We ran PBE+D3(BJ) on W2S3Se (space group P-6m2) (P-6m2 order with 20% unlike pairs) and found that its energy relative to the ordered P3m1 structure is 0.906 meV/atom.